{"formula": "Si vacancy with added H near the interface of SiO2 on Si(001) (model 3)", "case": "3.4 angstroms inside the silicon from interface 1", "xc": "r²SCAN", "remark": "one site in one model; includes a wider rearrangement of the stack; its rebonding leaves an atom further out short of a bond; the same calculation in HSE06 missed its lab check", "(0/-1) charge transition level above the Si VBM [eV]": 0.47}
{"formula": "an O vacancy with added 2 H near the interface of HfO2 on Si(001)", "case": "2.7 Å into the amorphous HfO2 from interface 1, the upper (001) face of Si against HfO2", "xc": "r²SCAN", "remark": "one site in one model; the same calculation in HSE06 missed its lab check", "(+2/0) charge transition level above the Si VBM [eV]": 0.63}
{"formula": "a Si vacancy near the interface of Al2O3 on Si(001)", "case": "1.8 Å into the Si from interface 2, the lower (001) face of Si against Al2O3, at a site bonded to 4 Si", "xc": "TASK", "remark": "one site in one model; one charge is only metastable; the defect moves or rebonds away from this site; includes a wider rearrangement of the stack; the same calculation in HSE06 missed its lab check", "(+1/0) charge transition level above the Si VBM [eV]": -1.51}
{"formula": "Si-Si + N complex at a regular bond near the Si4O5N2/Si(001) interface", "case": "1.0 angstroms inside the silicon from interface 1", "xc": "HISS", "remark": "one site in one model; the same calculation in HSE06 missed its lab check", "(0/-1) charge transition level above the Si VBM [eV]": 0.44}